Calculated properties

Compound; Space group; Case; Theory; Remark; Formation energy [eV/atom]; lab value
NbSiC2; P63mc, No. 186; -; PBE; doubtful: it includes the strain energy of another functional's geometry; 0.11; -
ScSbI6; R3, No. 146; -; PBE+D3(BJ); -; -1.13; -
Hf3N2S3; P-62m, No. 189; -; PET-OMAD-S (machine-learned potential); -; -0.78; -
K2ScCuI6; Fm-3m; -; PBEsol; -; -1.21; -
Pb2ZrTiO6; Pmm2, No. 25; Pm starting geometry; r2SCAN; -; -2.62; -
ZrTi2VO8; Cm, No. 8; -; PBEsol; -; -3.03; -
Ge2SbAlTe5; P3m1, No. 156; -; optB86b-vdW; doubtful: it includes the strain energy of another functional's geometry; -0.18; -
Zr4C3N; Pm-3m, No. 221; -; LDA; -; -1.28; -
ordered PbS0.5Te0.5; C2/m, No. 12; -; PET-OMat-S (machine-learned potential); -; -0.45; -
GaAl2AsSb2; P3m1, No. 156; -; AM05; -; -0.16; -
TaNbO5; P2/m, No. 10; -; MACE-MPA-0 (machine-learned potential); -; -2.89; -
hexagonal Mg2Ni; P6222; -; PBEsol; -; -0.15; formation enthalpy -51.9 kJ/mol, or -0.179 eV/atom
Mg2CdZnSe4; Pm, No. 6; -; LDA; doubtful: it includes the strain energy of another functional's geometry; -0.90; -
PbBi2HfO6; R3, No. 146; -; PW91; doubtful: it includes the strain energy of another functional's geometry; -1.80; -
Cd2Be2ZnTe5; R3m, No. 160; -; PBEsol; -; -0.30; -
FeTaS4; Cmmm; -; SevenNet-l3i5 (machine-learned potential); -; -0.55; -
VNbS4; Pmma; -; PBE; -; -0.69; -
In7GaZrSe7; P3m1, No. 156; -; PET-MAD-S 1.6 (machine-learned potential); doubtful: it includes the strain energy of another functional's geometry; -0.55; -
GeSe2; Fdd2, No. 43; -; r2SCAN; doubtful: it includes the strain energy of another functional's geometry; -0.30; GeSe2 (phase not stated): formation enthalpy -93.2 kJ/mol (298.15 K)
ordered Mg0.5Zn0.5O; R-3m, No. 166; -; vdW-DF-cx; -; -2.25; -
Ho3ScN4; Pm-3m, No. 221; -; PBEsol; not the ground state; -1.77; -
TiPtSiP; P4/nmm; -; optB88-vdW; doubtful: it includes the strain energy of another functional's geometry; -0.44; -
Mg2Cd4S5Se; P3m1, No. 156; -; PBEsol; doubtful: it includes the strain energy of another functional's geometry; -0.86; -
Ga3Al2InN3P3; P31m; -; PET-MAD-S 1.6 (machine-learned potential); -; -0.54; -